Calculated properties

Task: estimate the r2SCAN meta-GGA result for tetragonal LiCuAl2Se4 in I-4.
Answer: formation energy -1.0 eV per atom

Task: estimate the HSE06 hybrid DFT result for AgScS2 in I-42d.
Answer: formation energy -1.3 eV per atom

Q: What does DFT (PBEsol) give for monoclinic CuPtAl3 in P2/c (2/2 SL)?
A: The formation energy is -0.6 eV per atom.

Q: What does MACE-MPA-0 (machine-learned potential) give for Pd3Pt3Cu4 in P2/m (1 + 1 superlattice)?
A: The formation energy is -0.1 eV per atom.

Task: estimate the r2SCAN+SOC result for tetragonal LiPdCu6 in P4/mmm (1/1 SL).
Answer: formation energy -0.1 eV per atom

Task: estimate the HSE06 hybrid DFT result for BaLiCuO2 in Imma (1 + 1 superlattice).
Answer: formation energy -1.7 eV per atom

Task: estimate the DFT (PBEsol) result for tetragonal InCrFCl2 in P4/mmm.
Answer: formation energy -1.2 eV per atom

Task: estimate the r2SCAN+D3(BJ) result for GeS2 in P21/c.
Answer: formation energy -0.5 eV per atom
When GeS2 (phase not stated) is measured, the formation enthalpy is -125.4 kJ/mol (298 K).

Task: estimate the PET-OMat-S (machine-learned potential) result for tetragonal GdYIn2Al4 in P4/mmm (1/1 SL).
Answer: formation energy -0.4 eV per atom

Q: What does r2SCAN meta-GGA give for orthorhombic SrAuSn2 in Cmcm?
A: The formation energy is -0.6 eV per atom.

Task: estimate the r2SCAN meta-GGA result for tetragonal KNaPo in P4/nmm.
Answer: formation energy -1.1 eV per atom

Task: estimate the DFT-LDA result for cubic cadmium metasilicate in Pm-3m (remark: doubtful: it includes the strain energy of another functional's geometry).
Answer: formation energy -2.2 eV per atom
When CdSiO3 (phase not stated) is measured, the formation enthalpy is -1189 kJ/mol (298 K).

Task: estimate the HSE06 hybrid DFT result for hexagonal Cs2AgCuTe2 in P-6m2.
Answer: formation energy -0.7 eV per atom

Task: estimate the DFT (PBEsol) result for Hf3Zr3Ge2N in P-31m (2 + 2 superlattice).
Answer: formation energy -0.5 eV per atom

Q: What does AM05 give for tetragonal Cr2Ga in I4/mmm?
A: The formation energy is -0.1 eV per atom.

Q: What does MACE-MPA-0 (machine-learned potential) give for monoclinic TiIrRh in P2/c (2/2 SL)?
A: The formation energy is -0.7 eV per atom.

Q: What does r2SCAN+rVV10 give for Mo3WTe4Se4 in Pm (remark: doubtful: it includes the strain energy of another functional's geometry)?
A: The formation energy is -0.5 eV per atom.

Task: estimate the HSE06 hybrid DFT result for hexagonal aluminum diboride in P6/mmm (remark: doubtful: it includes the strain energy of another functional's geometry).
Answer: formation energy 0.0 eV per atom
As measured, it has a formation enthalpy of -16 kcal/mol (298 K).

Q: What does optB88-vdW give for monoclinic Li3AgH4Se2S2 in P2 (2/2 SL) (remark: doubtful: it includes the strain energy of another functional's geometry)?
A: The formation energy is -0.7 eV per atom.

Q: What does r2SCAN meta-GGA give for cubic LiPd4In in F-43m?
A: The formation energy is -0.3 eV per atom.

Task: estimate the r2SCAN meta-GGA result for KBaP in F-43m.
Answer: formation energy -0.9 eV per atom

Q: What does PET-OMAD-S (machine-learned potential) give for monoclinic Hg2BiSbAs2 in Pc (2/2 SL)?
A: The formation energy is 0.1 eV per atom.

Task: estimate the DFT (PBEsol) result for monoclinic Ti2CoSb in P21/m.
Answer: formation energy -0.4 eV per atom

Q: What does AM05 give for triclinic CsKAu2Cl8 in P-1 (2/2 SL) (remark: doubtful: it includes the strain energy of another functional's geometry)?
A: The formation energy is -1.0 eV per atom.